Simulation summary

Mn diffusion along the Σ9 (111)/(-1-15)[1-10] asymmetric tilt grain boundary in fcc Cu by PBEsol (remark: the same calculation in r2SCAN missed its lab check; metastable, as the host can rebuild around the defect) => energy of the Mn–vacancy complex on Cu sites above the most stable Mn configuration there 0.79 eV, ΔE_int for Mn (interstitial or interstitialcy, relative to the most stable Mn state there) 1.14 eV